First-principles data

| Formula | Symmetry | Method | Result |
|---|---|---|---|
| C₁₄H₉LaN₂O₁₀ | P1̄ | HSE | calculated bandgap in the monolayer limit 3.81 eV |
| Ba-Au compound Ba₂Au | C2/m | r²SCAN+rVV10 | calculated bandgap in the monolayer limit 0.00 eV |
| PdS₂ (palladium disulfide) | Pbca | r²SCAN+rVV10 | calculated bandgap in the monolayer limit 1.42 eV; calculated minimum direct band gap of the monolayer 1.86 eV |
| AsP₃ | Cm | HSE | calculated bandgap in the monolayer limit 1.51 eV |
| UBr2Cl2 | C2/m | HSE | calculated bandgap in the monolayer limit 2.96 eV |
| CuAuBr₂Cl₂ | C2/c | r²SCAN+rVV10 | calculated bandgap in the monolayer limit 0.45 eV; calculated minimum direct band gap of the monolayer 0.51 eV; calculated monolayer bandgap with SOC 0.45 eV |
| Ge₃As₂P | C2/m | HSE | calculated bandgap in the monolayer limit 2.31 eV |
| Na₂Pd(OH)₆ | P3̄ | HSE | calculated bandgap in the monolayer limit 4.51 eV |
| CuC₃NH₄I | P1̄ | r²SCAN+rVV10 | calculated bandgap in the monolayer limit 1.00 eV; calculated minimum direct band gap of the monolayer 1.19 eV; calculated monolayer bandgap with SOC 0.94 eV |
| GeSb | R-3m | HSE | calculated bandgap in the monolayer limit 1.10 eV |
| ordered Zr₀.₅Ti₀.₅S₂ | P2/m | HSE | calculated bandgap in the monolayer limit 1.25 eV |
| Th(C₂O₄)₂·2H₂O | C2/c | HSE | calculated bandgap in the monolayer limit 5.18 eV |
| CuSI | C2/m | r²SCAN+rVV10 | calculated bandgap in the monolayer limit 0.00 eV |
| ordered Rb₀.₅K₀.₅NH₂ | Pm | HSE | calculated bandgap in the monolayer limit 3.28 eV |
| BN (boron nitride) | P6₃/mmc | HSE | calculated bandgap in the monolayer limit 5.65 eV |
| CmOAt | P4/nmm | HSE | calculated bandgap in the monolayer limit 3.63 eV |
| Sr7CaN3 | P3m1 | r²SCAN+rVV10 | calculated bandgap in the monolayer limit 0.00 eV |
| Pa(PO₄)F₂ | Pmmn | HSE | calculated bandgap in the monolayer limit 5.31 eV |
| MnBr₂ (manganese(II) bromide) | P3̄m1 | HSE | calculated bandgap in the monolayer limit 4.12 eV |
| TaOF₃ (tantalum oxytrifluoride) | Cmcm | HSE | calculated bandgap in the monolayer limit 4.97 eV |
| KB₅O₇(OH)₂·H₂O | P2₁/c | HSE | calculated bandgap in the monolayer limit 7.26 eV |
| La(NO₃)₃ | P2₁/c | HSE | calculated bandgap in the monolayer limit 5.37 eV |
| NbBS | P-3m1 | r²SCAN+rVV10 | calculated bandgap in the monolayer limit 0.00 eV |
| In2Sb2O5Cl2 | P-1 | HSE | calculated bandgap in the monolayer limit 4.82 eV |